Compound & Space group & Case & Theory & Result \\
\hline
Cu2FeSnS4 & Fmm2 & - & LDA & net magnetization 0.00 μB per atom \\
Zr3O & R-3c & +3% equibiaxial strain in (11-20) & GGA-PBEsol & electronic DOS in a window of about ±0.2 eV centered on the Fermi energy 0.509 states/eV per atom; strain energy Es 17.56 meV atom⁻¹; ⟨σ∥⟩ (tension positive) 4.732 GPa \\
CsAlSe2 & Immm & pressurized to 8 GPa & HSE & theoretical band gap 3.18 eV \\
GaBi & I4/m & at 1 GPa & r²SCAN & relative volume change -2.045 % \\